Simulation summary

Calculations on ordered Mg0.5Cd0.25Zn0.25O(100) surface (I-42m) (t_film = 4.7 Å) with LDA yield an electron affinity (EA) of 6.05 eV. With rVV10, we obtain for a nanosheet of S6 Sn1 Ti1 Zr1 (R3) (1 monolayer) (remark: doubtful) an ionization potential of 6.64 eV.